First-principles data

At the ωB97X-D3(BJ) level, the reactant complex (RC) of the protolysis Hf(NH2)2Cl2(g) + NH3(g) → Hf(NH2)3Cl(g) + HCl(g) (singlet) shows a r(Hf–Cl) of the scissile bond of 2.40 angstrom, a Mayer bond index of the Hf-Cl bond that the reaction cleaves of 0.98, a r(H–N) of the scissile bond of 1.02 angstrom, a Mayer bond index of the H-N bond that the reaction cleaves of 0.97, a d(Hf–N) for the bond formed by the reaction of 2.45 angstrom and a Hf-N MBO (bond formed on reaction) of 0.31.